Computed values

PBEsol predicts that BaLaPd<sub>2</sub>Sb<sub>2</sub> (P-3m1) has a crystal density of 7.55 g/cm^3, a signed distance to the hull of all other phases (positive above) of -11 meV per atom and a total density of states (TDOS) at E<sub>F</sub> of 0.30 per eV per atom.

r2SCAN+rVV10, against HSE06's band edges gives the Ga<sub>Ge</sub> defect in orthorhombic germanium(II) sulfide (Pnma) a deepest defect transition level, from the nearer of the VBM and CBM of 0.60 eV, a donor ionization energy of 1.30 eV, an acceptor CTL w.r.t. VBM of 0.60 eV, a classical carrier capture barrier ΔE<sub>b</sub> of 0.58 eV and a photon energy at the acceptor emission maximum of 0.81 eV.